Simulation summary

crystal, symmetry, theory, electron band mass [mₑ]
As2CeLi2, P-3m1, r2SCAN, 30.00
HfO6TeZn, P-31c, r2SCAN, 0.42
Cl3H4NYb, R3, r2SCAN, 0.46
BaPb4Cl10, R-3m, r²SCAN+rVV10, 0.88
IO9PrV2, Pbcm, r2SCAN, 5.10
CdPu2S6Tl3, C2/m, r²SCAN+rVV10, 14.00
LiMnO9P3, P212121, r²SCAN+U, 0.53
Ba3In2O9W, Immm, r2SCAN, 2.70
Ba3Hf2O9Zr, P-3m1, r2SCAN, 0.54
Ga2Se2Te, I41md, r²SCAN+rVV10, 0.40
Cl6CrCsTl, P312, r²SCAN+U+rVV10, 3.00
DyLi2S4Y, P2/m, r2SCAN, 0.49